DFT results

a single Ru adatom on Cu(111) with a quarter monolayer of S by GGA-PBEsol (remark: the same calculation in r2SCAN+rVV10 missed its lab check on metal adatoms; functionals disagree on its spin; the added element's arrangement is assumed) => adsorption energy from the free atom (negative if bound) -6.214 eV